Within optB86b-vdW on r²SCAN geometries, Y migration by the vacancy mechanism in NiSi2 in Fm-3m (on Ni's site, paired with a vacancy of Ni) (remark: not checked against measurements; activation energies built on it missed their lab check) is found to have a migration barrier (in all three dimensions) of 3.06 eV and a top of the highest hop in which the guest moves (above the lowest guest-vacancy pair) of 3.05 eV. Within HSE06 on r²SCAN geometries, Ag diffusing by the vacancy mechanism in zirconium(IV) carbide in Fm3̄m (substitutional on the Zr site, paired with V_Zr) (remark: not checked against measurements; a lower resting form isn't counted; an upper bound; a lower path may be missing; a hybrid on so coarse a k-mesh is unreliable in a metal; activation energies built on it missed their lab check) is found to have a migration barrier (in all three dimensions) of 4.58 eV. Diffusion of interstitial Li in tantalum(III) nitride in P6̄m2 was studied in RPBE on r²SCAN geometries (remark: not checked against measurements), where its migration barrier (in all three dimensions) equals 5.30 eV and its solution energy at the highest saddle (against bulk Li) equals 8.51 eV. Within DFT-r2SCAN, Zr diffusing by the vacancy mechanism in ruthenium monoaluminide in Pm3̄m (substitutional on the Al site, paired with V_Al) (remark: not checked against measurements; a structure wasn't relaxed in its final electronic state; an upper bound; activation energies built on it missed their lab check) is found to have a migration barrier (in all three dimensions) of 3.42 eV and a top of the highest hop in which the guest moves (above the lowest guest-vacancy pair) of 3.28 eV.